Simulation summary

According to optB88-vdW, NbB₄ (space group Immm, no. 71) has an average volume per atom of 9.2 A^3/atom. At the WC level, PbHfSe₃ (space group Amm2, no. 38) (remark: doubtful: the gap is so narrow that the bands may be crossed or inverted) shows a calculated Eg of 0.04 eV.